When a substitutional N impurity at the Se site in Ag₂Al₂TeSe₃ (#5) (site multiplicity 2, Wyckoff letter b, coordinates 0, 0.74, 0.5) is calculated with r2SCAN+rVV10 with HSE06 band edges, the number of unpaired electrons in the 0 charge state is 1 and the number of unpaired electrons in the -1 charge state is 0.00.
We ran r2SCAN+rVV10 with HSE06 band edges on Li on Zn's site in ZnIn2Se2S2 (P1) (remark: further charges may be stable) and found that its number of unpaired electrons in the 0 charge state is 1 and its number of unpaired electrons in the -1 charge state is 0.00.
We ran r2SCAN with HSE06 band edges on C on Bi's site in Mg3BiN (Pm-3m) and found that its number of unpaired electrons in the +1 charge state is 0.00, its number of unpaired electrons in the 0 charge state is 1 and its number of unpaired electrons in the -1 charge state is 0.00.
We ran r2SCAN+rVV10 with HSE06 band edges on Be on B's site in BPS4 (I222) (remark: further charges may be stable) and found that its number of unpaired electrons in the 0 charge state is 1 and its number of unpaired electrons in the -1 charge state is 0.00.